Simulation summary

| compound | symmetry | method | result |
|---|---|---|---|
| Rb2CaNp3O12 | C2/m | r2SCAN+U | nearest neighbours (Np–O) 1.86 Å; nearest neighbours (Ca–O) 2.32 Å; nearest neighbours (Rb–O) 3.05 Å |
| NiTcF6 | R-3 | r2SCAN+U | nearest neighbours (Tc–F) 1.94 Å; nearest neighbours (Ni–F) 2.00 Å |
| TiFeNiGa | F-43m | r2SCAN | nearest neighbours (Fe–Ga) 2.53 Å; nearest neighbours (Ti–Fe) 2.53 Å; nearest neighbours (Ti–Ni) 2.53 Å |
| SrCuAu4Sn2 | R-3m | r2SCAN | nearest neighbours (Cu–Au) 2.70 Å; nearest neighbours (Au–Sn) 2.71 Å; nearest neighbours (Sr–Au) 3.34 Å |
| Pd4Ag4Au5 | I4/m | r2SCAN | nearest neighbours (Pd–Pd) 2.78 Å; nearest neighbours (Pd–Au) 2.81 Å; nearest neighbours (Ag–Au) 2.82 Å |
| lanthanum orthoantimonate (LaSbO4) | P21/c | r2SCAN | nearest neighbours (Sb–O) 1.94 Å; nearest neighbours (La–O) 2.36 Å |
| LiCuVO4 | Imma | r2SCAN | nearest neighbours (V–O) 1.67 Å; nearest neighbours (Cu–O) 1.96 Å; nearest neighbours (Li–O) 2.08 Å |
| C10H16N2O8Pd | P1 | r2SCAN+rVV10 | nearest neighbours (H–O) 1.01 Å; nearest neighbours (N–H) 1.02 Å; nearest neighbours (H–C) 1.09 Å; nearest neighbours (C–O) 1.23 Å; nearest neighbours (Pd–O) 2.00 Å |